DFT results

- tetragonal HfSn₂ in I4/mcm: DFT-r2SCAN density of states N(E) averaged over approximately EF ± 0.4 eV 0.476 states/eV per atom
- monoclinic Cu₂Te₂S in C2/m, +3% biaxial strain parallel to (001), zero out-of-plane strain: DFT-r2SCAN lowest optical phonon frequency at Γ (imaginary shown as negative) 45.36 1/cm